First-principles data

Task: estimate the HSE06 on r2SCAN geometries result for an O atom (bonded to 1 In and 3 Zn; 3.11 Å from the defect) at an O vacancy (charge +2; the missing O was bonded to 1 In and 3 Zn; nearest metals Zn at 2.0 Å, Zn at 2.2 Å, Zn at 2.5 Å, In at 2.6 Å and In at 3.3 Å) in indium zinc oxide (amorphous, 1 In per 5 Zn) (remark: such values missed their lab check; a learned potential made the glass).
Answer: quadrupole coupling C_Q of ¹⁷O -1.78 MHz

Q: What does r2SCAN molecular dynamics give for the recoil ejection of SiBr from the surface of Br-modified Si(100) (6.8 Br atoms/nm² added to the clean p(2×2) buckled-dimer surface) (kick along the outward normal to the group SiBr as a whole, which has 3 Si-Si bonds to the surface and whose Si lies 2.10 Å below the highest atom, 1.18 nm² cell at 0 K, one trajectory after a recoil of 16.57 eV)?
A: The largest displacement in the slab (as the SiBr comes clear) is 0.49 Å.

Task: estimate the RPBE//r2SCAN+rVV10 result for the etch step (*N)2(*NH)Si(NH2) + HF(g) → (*N)(*NH)SiF(NH2) + *NH (HF breaking the Si-N back bond (to *N)) on beta-Si3N4 (0001) surface bearing 6.0 NH2 and 6.0 NH per nm² (1.50 nm² cell) (remark: r2SCAN+rVV10 missed its lab check on barriers; a higher saddle may lie on the way).
Answer: reverse barrier 1.53 eV

Task: estimate the r2SCAN+rVV10 result for the previously adsorbate-free (10-10) face of GaN loaded with 4.1 HBr per square nanometer (0.99 nm² cell).
Answer: number of broken back bonds in the cell 0